Q: What does PET-OMAD-S (machine-learned potential) give for Sb2AlP2As in I4/mmm?
A: The lowest ω_opt(Γ) (< 0 if imaginary) is -103.2 cm⁻¹.

Task: estimate the SevenNet-l3i5 (machine-learned potential) result for LaY2Fe9 in R-3m.
Answer: lowest ω_opt(Γ) (< 0 if imaginary) 69.92 cm⁻¹

Q: What does PET-OMat-S (machine-learned potential) give for Sc2PdRh in P4/mmm?
A: The lowest ω_opt(Γ) (< 0 if imaginary) is 32.50 cm⁻¹.

Q: What does PET-OMAD-S (machine-learned potential) give for V3Ta4 in R-3?
A: The lowest ω_opt(Γ) (< 0 if imaginary) is 78.50 cm⁻¹.

Q: What does rVV10 give for C10H18Br2N4S2Sn in P-1 (at 1.5 GPa) (remark: doubtful: the cells may differ in a second way, such as a distortion that only some of them made, so their differences needn't come from the stated change)?
A: The lowest ω_opt(Γ) (< 0 if imaginary) is -58.28 cm⁻¹.

Q: What does PBEsol give for KLaTi2O6 in Amm2 (Amm2 symmetry before relaxation)?
A: The lowest ω_opt(Γ) (< 0 if imaginary) is 32.07 cm⁻¹, the ε_∞ (isotropic average) is 6.463 and the n_∞ (orientational average) is 2.542.

Q: What does PBEsol give for GdAu2Mg in Fm-3m?
A: The lowest ω_opt(Γ) (< 0 if imaginary) is 58.61 cm⁻¹.

Task: estimate the LDA result for rubidium azide in R-3m.
Answer: lowest ω_opt(Γ) (< 0 if imaginary) 139.0 cm⁻¹

Q: What does MACE-MPA-0 (machine-learned potential) give for IrCoGe2Si2 in R-3m?
A: The lowest ω_opt(Γ) (< 0 if imaginary) is 78.23 cm⁻¹.

Q: What does PET-MAD-S 1.6 (machine-learned potential) give for MgGaInSe2STe in P1?
A: The lowest ω_opt(Γ) (< 0 if imaginary) is 72.24 cm⁻¹.

Q: What does MACE-MPA-0 (machine-learned potential) give for Mn6Ga2Al in C2/m?
A: The lowest ω_opt(Γ) (< 0 if imaginary) is 45.66 cm⁻¹.

Task: estimate the PET-OMat-S (machine-learned potential) result for Sc4AgMg2In in R-3m.
Answer: lowest ω_opt(Γ) (< 0 if imaginary) 65.54 cm⁻¹